- alpha-cristobalite SiO2 (101) surface carrying 4.9 × 10¹⁴ single silanols/cm², band of the bend of OH bonded to Hf and Si (one mode per cell) at the reacting site after the step O-HfI3* + H2O → O-HfI2(OH)* + HI (earlier: HfI4 binds at O-H and loses I as HI), 1.6 nm² cell: rev-vdW-DF2 (remark: not checked against measurements; the product may have lower forms) infrared intensity (per cell, field normal to the surface) 78 km/mol